Calculated properties

GGA-PBEsol run on otherwise H-saturated Si(110) surface, band of the Si-H stretch of SiH bonded to three Si (3 modes per cell) at the reacting site before the step SiHCl3(g) → SiHCl2* + Cl* (at two bonded surface atoms (bare Si and bare Si)), cell area 1.3 nm² finished: harmonic wavenumber (intensity-weighted mean) = 2084 cm-1